Computed values

Q: What does r²SCAN give for rhombohedral AcScO3 (R3m)?
A: The electronic part of the relative permittivity (ε_el) is 4.02.

Task: estimate the r²SCAN result for BiCdO2I (Cmc21).
Answer: electronic part of the relative permittivity (ε_el) 5.03

Q: What does r²SCAN give for ε-In2S3?
A: The electronic part of the relative permittivity (ε_el) is 7.83.
When In2S3 (I41/amd) is measured, the electronic permittivity is 6.5.

Task: estimate the r²SCAN result for tetragonal PbC4O4 (I4/mcm).
Answer: electronic part of the relative permittivity (ε_el) 4.45

Task: estimate the r²SCAN result for RbSb4O6Cl (P6/mmm).
Answer: electronic part of the relative permittivity (ε_el) 3.56

Task: estimate the r²SCAN result for monoclinic SbAsO3 (P21).
Answer: electronic part of the relative permittivity (ε_el) 4.23

Task: estimate the r²SCAN result for tetragonal Be3ZnPo4 (I-42m).
Answer: electronic part of the relative permittivity (ε_el) 8.99, frequency of the lowest Γ-point optical mode 59 cm-1, ω_max(Γ) with LO–TO splitting 469 cm-1 and 1/ε_∞ − 1/ε_0 0.0196

Task: estimate the r²SCAN result for Hg(SCN)Cl (Pnma).
Answer: electronic part of the relative permittivity (ε_el) 3.91

Task: estimate the r²SCAN result for orthorhombic Cs2GeO3 (Cmcm).
Answer: electronic part of the relative permittivity (ε_el) 2.94

Q: What does HSE give for tetragonal LuNbO4 (I41/amd)?
A: The electronic part of the relative permittivity (ε_el) is 3.65, the frequency of the lowest Γ-point optical mode is 70 cm-1 and the ω_max(Γ) with LO–TO splitting is 933 cm-1.

Q: What does r²SCAN give for Cs2S (P-3m1)?
A: The electronic part of the relative permittivity (ε_el) is 3.49.

Q: What does GGA-PBEsol give for orthorhombic KTh2N3 (Immm)?
A: The electronic part of the relative permittivity (ε_el) is 7.63, the frequency of the lowest Γ-point optical mode is -156 cm-1 and the ω_max(Γ) with LO–TO splitting is 563 cm-1.

Q: What does r²SCAN give for MoO3 (Pm-3m)?
A: The electronic part of the relative permittivity (ε_el) is 11.84, the frequency of the lowest Γ-point optical mode is -466 cm-1 and the ω_max(Γ) with LO–TO splitting is 858 cm-1.
Experimentally, MoO3 (Pnma) has an electronic permittivity of 5.7.

Task: estimate the r²SCAN result for rhombohedral CsPb2ClF4 (R-3m).
Answer: electronic part of the relative permittivity (ε_el) 3.06

Q: What does r²SCAN give for triclinic KC4N3 (P-1)?
A: The electronic part of the relative permittivity (ε_el) is 2.32, the frequency of the lowest Γ-point optical mode is 40 cm-1 and the ω_max(Γ) with LO–TO splitting is 2287 cm-1.

Task: estimate the r²SCAN result for monoclinic Nd14Ti15O39S12 (C2).
Answer: electronic part of the relative permittivity (ε_el) 5.98, min. optical phonon freq. 33 cm-1, ω_max(Γ) with LO–TO splitting 1026 cm-1, largest principal component of the Born dynamical charge on titanium 9.24 e and largest principal refractive index 2.46

Q: What does HSE give for cubic Li3Bi?
A: The electronic part of the relative permittivity (ε_el) is 10.92, the frequency of the lowest Γ-point optical mode is 159 cm-1 and the ω_max(Γ) with LO–TO splitting is 322 cm-1.

Task: estimate the r²SCAN result for brannerite-type CdV2O6 (C2/m).
Answer: electronic part of the relative permittivity (ε_el) 5.38, min. optical phonon freq. 115 cm-1, ω_max(Γ) with LO–TO splitting 969 cm-1, largest principal refractive index 2.46 and largest principal component of the Born dynamical charge on vanadium 6.90 e

Q: What does r²SCAN give for orthorhombic Cd3Te3O8Cl2 (P21212)?
A: The electronic part of the relative permittivity (ε_el) is 4.46.

Q: What does r²SCAN give for orthorhombic SrTlAs (Pnma)?
A: The electronic part of the relative permittivity (ε_el) is 12.97.

Q: What does r²SCAN give for rhombohedral RbTaO3 (R-3)?
A: The electronic part of the relative permittivity (ε_el) is 3.36, the frequency of the lowest Γ-point optical mode is 83 cm-1 and the ω_max(Γ) with LO–TO splitting is 791 cm-1.

Task: estimate the r²SCAN result for hexagonal KZnP (P63/mmc).
Answer: electronic part of the relative permittivity (ε_el) 6.85

Q: What does r²SCAN give for cubic ZrAuTl (F-43m)?
A: The electronic part of the relative permittivity (ε_el) is 23.01, the frequency of the lowest Γ-point optical mode is 126 cm-1 and the frequency of the highest phonon mode is 173 cm-1.

Q: What does r²SCAN give for LiBePdBr5 (Pm)?
A: The electronic part of the relative permittivity (ε_el) is 4.06.